Simulation summary

r²SCAN gives one Cl atom replacing one O atom in a-InGaZnO<sub>4</sub> at a reduced density of 5.53 g/cm³ (O site with Ga–O = 1.87 Å and In–O = 2.11, 2.24, 2.42 Å before defect formation) (remark: a learned potential made the glass; not checked against measurements; one site in one model; includes a lasting rearrangement of the glass) a reaction energy of filling the O vacancy (negative if favourable) (from ½Cl2, charge 0 when empty and +1 when filled, Fermi level at the conduction band minimum) of -1.51 eV and a reaction energy of filling the O vacancy (negative if favourable) (from ½Cl2, charge +2 when empty and +1 when filled, Fermi level at the conduction band minimum) of -1.11 eV.